Calculated properties

Q: What does DFT-r2SCAN give for a sheet of Pt1 S4 Se2 Sn2 (biaxial in-plane strain ε = +1.6%)?
A: The E_strain is 6.079 meV per atom and the average in-plane stress (tensile positive) is 1.502 N/m.

Task: estimate the DFT-PBEsol result for InAlP2 (P-4m2) (+0.8% uniaxial strain along [001]).
Answer: E_strain 0.300 meV per atom and uniaxial stress (tension positive) 0.541 GPa

Task: estimate the PET-OMat-S (machine-learned potential) result for Bi2 Ge2 Te5 (Cm) ((001) in-plane biaxial strain of -0.8%).
Answer: E_strain 1.005 meV per atom and mean in-plane stress σ_∥ (positive = tensile) -0.600 GPa

Task: estimate the PBEsol+D3(BJ) result for ordered InSe0.5S0.5 (P-6m2) ((0001) in-plane biaxial strain of -1.5%) (remark: doubtful: it includes the strain energy of another functional's geometry).
Answer: E_strain -5.404 meV per atom

Task: estimate the MACE-MPA-0 (machine-learned potential) result for Nb1 O6 Sr2 Ti1 (P4/mmm) (under uniaxial strain of +0.8% in the [001] direction).
Answer: E_strain 0.678 meV per atom and uniaxial stress (tension positive) 2.066 GPa

Task: estimate the vdW-DF-cx+U result for ordered Mg0.5Zn0.5O (Cmmm) ((001) in-plane biaxial strain of +0.8%).
Answer: E_strain 0.519 meV per atom and mean in-plane stress σ_∥ (positive = tensile) 1.073 GPa

Task: estimate the PET-OMAD-S (machine-learned potential) result for Cu1 Sn3 Zr5 (P6_3/mcm) (under uniaxial strain of -1% in the [11-20] direction).
Answer: E_strain 1.093 meV per atom and uniaxial stress (tension positive) -1.723 GPa

Q: What does DFT-PBEsol give for Ga2AlP3 (I-4m2) (-1.5% biaxial strain in the (001) plane)?
A: The E_strain is 4.150 meV per atom and the mean in-plane stress σ_∥ (positive = tensile) is -2.143 GPa.